Task: estimate the r²SCAN+rVV10 result for Ag3SrSb2 (C2/m).
Answer: Re(ε) at 633 nm 11 and ε_2 at 633 nm 15

Q: What does r²SCAN give for Ga5Zn2Ag5 (C2/m)?
A: The Re(ε) at 633 nm is -24 and the ε_2 at 633 nm is 23.

Q: What does r²SCAN give for Ag4Zn2Ga5 (C2/m)?
A: The Re(ε) at 633 nm is -28 and the ε_2 at 633 nm is 19.

Task: estimate the r²SCAN+rVV10 result for SnLa4SeS2 (P2/m).
Answer: Re(ε) at 633 nm 2.1 and ε_2 at 633 nm 8.4

Task: estimate the r²SCAN result for NbCaGe3 (P63/mmc).
Answer: Re(ε) at 633 nm 6.1 and ε_2 at 633 nm 21

Task: estimate the r²SCAN result for IrMnTi4 (P4/mmm).
Answer: Re(ε) at 633 nm 5.4 and ε_2 at 633 nm 29

Task: estimate the r²SCAN result for CoMnCaGe2 (I-4m2).
Answer: Re(ε) at 633 nm 7.6 and ε_2 at 633 nm 17

Q: What does r²SCAN give for Ba2Rh3Ge (R-3m)?
A: The Re(ε) at 633 nm is -1.4 and the ε_2 at 633 nm is 21.

Q: What does r²SCAN give for GaZn2 (Pnma)?
A: The Re(ε) at 633 nm is 1.6 and the ε_2 at 633 nm is 43.

Q: What does r²SCAN give for SrLaIn6 (Pmm2)?
A: The Re(ε) at 633 nm is -6.6 and the ε_2 at 633 nm is 24.

Task: estimate the r²SCAN result for GaMnFe2 (Immm).
Answer: Re(ε) at 633 nm -3.4 and ε_2 at 633 nm 15

Task: estimate the r²SCAN result for Ga5Ba5As (P-6m2).
Answer: Re(ε) at 633 nm 0.60 and ε_2 at 633 nm 19